Computed values

Crystal  Symmetry  System  Functional  Result
α-Al2O3  R-3c, #167  La_Al-Y_Al, charge +2, spin 1, about C1 symmetry  r2SCAN on HSE06 geometries  sum of Al atomic spin populations -0.03 electrons; sum of La atomic spin populations 0.05 electrons; sum of O atomic spin populations 1.98 electrons; sum of Y atomic spin populations -0.01 electrons
wurtzite AlN  P6_3mc, #186  Zn_Al-Zr_Al, charge -1, spin 1/2, about Cs symmetry  HSE06 hybrid DFT  sum of Al atomic spin populations 0.14 electrons; sum of N atomic spin populations 0.21 electrons; sum of Zn atomic spin populations 0.02 electrons; sum of Zr atomic spin populations 0.63 electrons